GeSi5 (Imm2), +3% uniaxial strain along [001] by GFN1-xTB (tight binding) → volume 22.6 Å³/atom